Computed values

compound	space group	system	functional	remark	result	observed
TaZrN3	Pnma	Ge at the Ta position, sublattice concentration 1/8	DFT-HSE06	-	calculated widest gap near the Fermi level 0.509 eV; calculated gap between filled and empty levels 0.509 eV; net spin moment of the cell 1 μB; largest spin moment on one atom 0.647 μB	-
Pt2Rh7	P-31m	(10-10) facet, 8.1 Å thin film	DFT-r2SCAN	-	calculated band gap 0.00 eV	-
CdCo4Si3	R3	-	DFT-PBEsol	-	net moment 0.19 μB/atom	-
PdRb2H4	I4/mmm	-	RPA@r2SCAN	-	energy of formation -0.30 eV/atom	-
Ag2ZnSiS4	Fmm2	-	DFT-HSE06	-	calculated band gap 2.36 eV	Ag2ZnSiS4 (Pc): optical gap = 3.28 eV
ordered HgGeP1.5As0.5	C2	-	HSE12	-	calculated band gap 0.79 eV	-
In2RhLa	Cmcm	Co at the Rh position, sublattice concentration 1/8	DFT-PBEsol	-	density of states within about 0.4 eV of the Fermi level 0.484 states/eV per atom	-
RbK2Ag3C6	C2/m	-	DFT-PBEsol	-	longitudinal speed of sound in a polycrystal 4.075 km/s; transverse speed of sound in a polycrystal 2.213 km/s; elastic Debye temperature 254.4 K	-
Ga4PdSc	P21/m	Cd at the Ga position (10-fold site), sublattice concentration 1/16	DFT-HSE06	-	substitution energy 0.53 eV	-
Sc6Ag5Bi	Immm	neutral Ag vacancy (site 3 of 3), 24-atom cell	DFT-r2SCAN	-	density of states within about 0.4 eV of the Fermi level 0.938 states/eV per atom	-
In4Ca2O7N	P1	large pair separation	DFT-HSE06	doubtful	calculated widest gap near the Fermi level 1.632 eV	-
Zr2TiRuN4	P21/m	(100) surface, 10.2 Å film	DFT-HSE06	-	calculated band gap 0.00 eV	-
Al3Rh	P63/mmc	(11-20) facet, 10.6 Å thin film	DFT-HSE06	-	calculated band gap 0.00 eV	-
Ga3FeMg2	P63/mmc	(10-10) facet, 9.0 Å thin film	DFT-r2SCAN	-	net moment 0.39 μB/atom	-
PtFeHf2Sb2	I-42d	(1 1 0) facet, 4.4 Å thin film	vdW-DF-cx	-	ionization energy 3.80 eV	-
Au4Ti	I4/m	(1 0 1) facet, 13.5 Å thin film	DFT-r2SCAN	-	surface energy 1.55 J/m2	-